Calculated properties

[LAK on r2SCAN geometries] amorphous InGaO_x (In/Ga = 2/1), O atom (bonded to 2 In and 2 Ga at 1.94 to 2.23 Å), defect-free, quenched sample 5 (remark: such values missed their lab check; a learned potential made the glass): quadrupole coupling C_Q of ¹⁷O = -2.45 MHz
[DFT-HSE06] diamond-cubic Ge (Fd-3m), Na on Ge's site, charge -3, Na relaxed off the site, like an interstitial beside a vacancy (remark: from a small supercell, whose images affect the defect strongly): distance from Na to Ge (the nearest Ge among the neighbors of Na and of its starting site) = 2.76 Å, distance from Na to Ge (the 2nd nearest Ge among the neighbors of Na and of its starting site) = 2.76 Å, distance from Na to Ge (the 3rd to 4th nearest Ge among the neighbors of Na and of its starting site) = 2.77 Å, distance from Na to Ge (the 5th to 6th nearest Ge among the neighbors of Na and of its starting site) = 3.20 Å, distance from Na to Ge (the 7th nearest Ge among the neighbors of Na and of its starting site) = 3.23 Å
[RPBE on rescaled r2SCAN geometries] hexagonal Y (P63/mmc, No. 194), cleavage on the (11-20) plane, cut between atomic planes 1.84 Å apart (remark: not checked against measurements): relaxed work of separation (both faces together, in the 1×1 cell) = 1.877 J/m², rigid work of separation (both faces together, unrelaxed) = 1.938 J/m², peak traction (in rigid separation, estimated at r2SCAN's peak opening) = 8.21 GPa
[DFT-r2SCAN] amorphous InZnO_x (In/Zn = 2/1), Zn atom (bonded to 4 O; 2.20 Å from the defect) at an O vacancy holding one H (charge +1; as H on metal; the missing O was bonded to 2 In and 2 Zn; nearest metals Zn at 2.2 Å, Zn at 2.3 Å, In at 2.3 Å, In at 2.6 Å and In at 3.0 Å) (remark: such values missed their lab check; a learned potential made the glass): quadrupole coupling C_Q of ⁶⁷Zn = 25.1 MHz, field-gradient asymmetry η = 0.76
[rev-vdW-DF2] bare Ir(111) surface, band of the bend of CH bonded to two C and Pt (mixed with the C-C stretch of CH bonded to two C and Pt; the highest in wavenumber of 4 such; one mode per cell) at the reacting site after the step Pt(MeCp)Me3 → Pt(MeCp)Me2* + Me*, 1.0 nm² cell (remark: such values missed their lab check in r2SCAN+rVV10; other bonds also changed, which the equation doesn't show; the product may have lower forms): harmonic wavenumber = 1329 cm-1
[harmonic transition-state theory on rev-vdW-DF2] step from cyclo[C(CHC)CH(O)CHCHCH]* and O* (initial state) to cyclo[C(CHC)CH(O)CHCCH]* and OH* (final state) on the Rh(100) facet (remark: this method missed its lab check on barriers): log10 of the forward rate constant in s⁻¹ (200 °C, per site at unit coverages) = -0.8, log10 of the forward rate constant in s⁻¹ (300 °C, per site at unit coverages) = 1.5, log10 of the forward rate constant in s⁻¹ (400 °C, per site at unit coverages) = 3.2, log10 of the backward rate constant in s⁻¹ (300 °C, per site at unit coverages) = 5.4
[r2SCAN+rVV10] hydroxylated α-cristobalite SiO2(101) (single silanols, 4.9 OH/nm²), band of the bend of OH bonded to Si (mixed with the Si-O stretch of OH bonded to Si; motion of the slab's own bonds; the lower in wavenumber of 2 such; one mode per cell) at the reacting site before the step O-SiMe3* + [AlMe2(OiPr)]2 → O-Al2Me3(OiPr)2* + SiMe4 (earlier: SiMe3(NMe2) binds at O-H and loses NMe2 as HNMe2), 1.6 nm² cell (remark: not checked against measurements): infrared intensity (per cell, field normal to the surface) = 0.0 km/mol
[PBEsol ΔSCF on HSE06 geometries] interface model of orthorhombic Hf0.5Zr0.5O2(100) on a-SiO2, O atom (bonded to 1 Si at 1.61 Å, 1 Zr at 2.17 Å and 1 Hf at 2.49 Å; 2.9 Å from the defect's centre; 0.2 Å into the amorphous SiO2 from the interface) at an O vacancy with added Cl (charge 0; spin moment 1 μB; 0.6 Å into the orthorhombic Hf0.5Zr0.5O2 from the interface) in a stack (remark: atoms' shifts narrowly missed their lab check; one small model of the interface; the alloy is an ordered stand-in; includes this model's interface dipole): initial-state part of the O 1s shift (relative to the mean line inside the orthorhombic Hf0.5Zr0.5O2 without the defect) = -0.08 eV, final-state (screening) part of the O 1s shift (relative to the mean line inside the orthorhombic Hf0.5Zr0.5O2 without the defect) = 0.54 eV
[LDA on r2SCAN+rVV10 geometries] 180° domain wall parallel to (10-10) in Al0.741Zn0.130Ti0.130N (wurtzite, P6_3mc), the zigzag inversion boundary IDB*, one random arrangement of 216 sites (remark: not checked against measurements): wall energy = 202 mJ/m², mean barrier for the wall to move one step, held flat = 369 mJ/m²
[r2SCAN molecular dynamics] rearranged form of amorphous HfO2 with F, then modified (added HF: 1.7 per nm²), recoil ejection of HfF from the surface, kick along the outward normal to the group HfF as a whole, which has 4 Hf-F and 1 Hf-O bonds to the surface and whose Hf lies 1.84 Å below the highest atom, 1.19 nm² cell at 0 K, one trajectory after a recoil of 12.23 eV (remark: may be off, as the trajectory didn't conserve energy well; a learned potential made the glass): angle of its flight from the normal (as the HfF4 comes clear) = 28 degrees, kinetic energy of its lateral motion (as the HfF4 comes clear) = 0.24 eV, kinetic energy of its rotation and vibration (as the HfF4 comes clear) = 0.76 eV, kinetic energy of the slab (as the HfF4 comes clear) = 2.99 eV, largest displacement in the slab (as the HfF4 comes clear) = 3.17 Å
[DFT-HSE06] zinc blende GaAs, Rh_i center, in its lowest form at each charge: transition level above valence band (+1/0) = 0.78 eV, pressure coefficient of the transition level's height above the valence band (+1/0) = -3 meV/GPa, pressure coefficient of the transition level's depth below the conduction band (+1/0) = 120 meV/GPa
[HSE06 ΔSCF on r2SCAN geometries] amorphous InGaZnO4 generated with a cooling rate of 270 K/ps, Zn atom (neighbours O at 1.90, 2.00 and 2.04 Å; H at 1.66 Å; nearest metal Ga at 2.80 Å; 1.66 Å from the defect) at an O vacancy with one H 3.5 Å away (charge -1; as H on metal; the missing O was bonded to 1 In and 3 Zn; the metals nearest to the vacant site are In at 1.6 Å, In at 1.8 Å, Zn at 2.0 Å, Zn at 3.6 Å and In at 3.9 Å) (remark: not checked against measurements; a learned potential made the glass; metals trap two of the electrons, and in HSE06 such forms are almost never as stable as charge +1; includes a lasting rearrangement of the glass; without the cell's charged background, about 0.2 eV higher per unit of positive charge): core-level Zn 2p binding-energy shift (relative to its element's mean in the defect-free film) = 0.42 eV